Computed values

We ran HSE06 on N on O's site next to Ta on Hf's site in monoclinic HfO2 (P21/c) (charge -1, spin 1/2, on the O site with 4 Hf at a mean 2.20 Å, about C1 symmetry, nucleus: Hf with 7 O at 2.05 to 2.24 Å, 3.44 Å from the atom with the most spin) (remark: hardly checked against measurements for such a metal; the isotropic part lacks core polarization) and found that its Hf-177 isotropic HFCC is 19.2 MHz and its ¹⁷⁷Hf anisotropic hyperfine parameter b (A∥ = a + 2b) is -0.39 MHz.